First-principles data

* InSnSb (space group F-43m, #216): HSEsol computed electronic band gap 0.00 eV
* Ru3CoAl4, film with its surfaces parallel to the (100) planes, approximately 8 Å thick, {110} in cubic notation, with copper replacing the outermost aluminum: HSE06 computed electronic band gap 0.00 eV